Simulation summary

In2Pt4LaCa (P-6m2); r2SCAN; electrons per atom (filled shells, La 5d): 2.1; band centre from the Fermi level (filled shells, La 5d): -2.83 eV; electrons per atom (filled shells, La 4f): 0.2; band centre from the Fermi level (filled shells, La 4f): -2.39 eV; electrons per atom (filled shells, Pt 5d): 9.1; band centre from the Fermi level (filled shells, Pt 5d): -2.98 eV
K2PaP2O8 (P-3); r2SCAN; electrons per atom (filled shells, K 3p): 6.0; band centre from the valence band top (filled shells, K 3p): -14.75 eV; electrons per atom (filled shells, Pa 6d): 1.3; band centre from the valence band top (filled shells, Pa 6d): -7.18 eV; electrons per atom (filled shells, Pa 5f): 1.8; band centre from the valence band top (filled shells, Pa 5f): -2.14 eV
RuMgO4 (P21/c); r2SCAN; electrons per atom (filled shells, Ru 4d): 5.4; band centre from the Fermi level (filled shells, Ru 4d): -4.77 eV; electrons per atom (filled shells, O 2p): 4.9; band centre from the Fermi level (filled shells, O 2p): -3.20 eV
MgCuYTe3 (P21/m); r2SCAN+rVV10; electrons per atom (filled shells, Y 4d): 1.9; electrons per atom (filled shells, Cu 3d): 9.8; band centre from the valence band top (filled shells, Cu 3d): -2.77 eV; electrons per atom (filled shells, Te 5s): 1.8; band centre from the valence band top (filled shells, Te 5s): -11.28 eV; electrons per atom (filled shells, Te 5p): 4.9
U3Fe2C5 (I4/mmm); r2SCAN; electrons per atom (filled shells, U 6d): 2.6; band centre from the Fermi level (filled shells, U 6d): -3.77 eV; electrons per atom (filled shells, U 5f): 2.7; band centre from the Fermi level (filled shells, U 5f): -1.07 eV; electrons per atom (filled shells, Fe 3d): 6.6; band centre from the Fermi level (filled shells, Fe 3d): -2.87 eV
Al9Zn4La11 (Cmmm); r2SCAN; electrons per atom (filled shells, La 5d): 2.4; band centre from the Fermi level (filled shells, La 5d): -1.83 eV; electrons per atom (filled shells, La 4f): 0.2; band centre from the Fermi level (filled shells, La 4f): -1.09 eV; electrons per atom (filled shells, Zn 3d): 9.9; band centre from the Fermi level (filled shells, Zn 3d): -7.48 eV
Nd2O4 (C2/m); r2SCAN; electrons per atom (filled shells, Nd 5d): 1.2; band centre from the valence band top (filled shells, Nd 5d): -2.42 eV; electrons per atom (filled shells, O 2p): 4.6; band centre from the valence band top (filled shells, O 2p): -2.22 eV
MnTl5Br8 (C2); r2SCAN+U+rVV10; electrons per atom (filled shells, Tl 6s): 1.9; band centre from the valence band top (filled shells, Tl 6s): -3.70 eV; electrons per atom (filled shells, Tl 6p): 0.9; electrons per atom (filled shells, Mn 3d): 5.2; band centre from the valence band top (filled shells, Mn 3d): -3.47 eV; electrons per atom (filled shells, Br 4p): 5.4
KZnUN3 (P21/m); r2SCAN; electrons per atom (filled shells, K 3p): 6.0; band centre from the valence band top (filled shells, K 3p): -13.73 eV; electrons per atom (filled shells, Zn 3d): 9.9; band centre from the valence band top (filled shells, Zn 3d): -6.36 eV; electrons per atom (filled shells, U 6d): 2.0; band centre from the valence band top (filled shells, U 6d): -3.17 eV
Ti3ZnNa2O8 (R3m); r2SCAN; electrons per atom (filled shells, Zn 3d): 9.9; band centre from the valence band top (filled shells, Zn 3d): -4.51 eV; electrons per atom (filled shells, Ti 3d): 1.9; band centre from the valence band top (filled shells, Ti 3d): -3.08 eV; electrons per atom (filled shells, O 2p): 5.0; band centre from the valence band top (filled shells, O 2p): -2.19 eV
PdCuO3 (Cmmm); r2SCAN+U; electrons per atom (filled shells, Cu 3d): 9.2; band centre from the valence band top (filled shells, Cu 3d): -4.21 eV; electrons per atom (filled shells, Pd 4d): 7.9; band centre from the valence band top (filled shells, Pd 4d): -4.44 eV; electrons per atom (filled shells, O 2p): 4.9; band centre from the valence band top (filled shells, O 2p): -4.11 eV
Y12Zn6Sn (Im-3); r2SCAN; electrons per atom (filled shells, Y 4d): 2.2; band centre from the Fermi level (filled shells, Y 4d): -1.38 eV; electrons per atom (filled shells, Zn 3d): 9.9; band centre from the Fermi level (filled shells, Zn 3d): -7.44 eV; electrons per atom (filled shells, Sn 5s): 1.4; band centre from the Fermi level (filled shells, Sn 5s): -7.73 eV
CuPt6Sc (P4/mmm); r2SCAN; electrons per atom (filled shells, Sc 3d): 1.9; band centre from the Fermi level (filled shells, Sc 3d): -3.19 eV; electrons per atom (filled shells, Pt 5d): 9.0; band centre from the Fermi level (filled shells, Pt 5d): -3.42 eV; electrons per atom (filled shells, Cu 3d): 9.7; band centre from the Fermi level (filled shells, Cu 3d): -2.21 eV
Ga5Ag2Mg5 (C2/m); r2SCAN; electrons per atom (filled shells, Ag 4d): 9.8; band centre from the Fermi level (filled shells, Ag 4d): -5.81 eV; electrons per atom (filled shells, Ga 4s): 1.5; band centre from the Fermi level (filled shells, Ga 4s): -6.40 eV; electrons per atom (filled shells, Ga 4p): 2.9; band centre from the Fermi level (filled shells, Ga 4p): -3.06 eV
C7H4O3Pb (P21/c); r2SCAN+rVV10; electrons per atom (filled shells, C 2p): 2.7; band centre from the valence band top (filled shells, C 2p): -5.05 eV; electrons per atom (filled shells, O 2p): 4.7; band centre from the valence band top (filled shells, O 2p): -3.72 eV
LuSF (R-3m); r2SCAN; electrons per atom (filled shells, F 2p): 5.6; band centre from the valence band top (filled shells, F 2p): -5.26 eV